Calculated properties

| Formula | Space group | Functional | Electron effective mass [m0] |
|---|---|---|---|
| RhGeTe | Pbca | r2SCAN | 0.54 |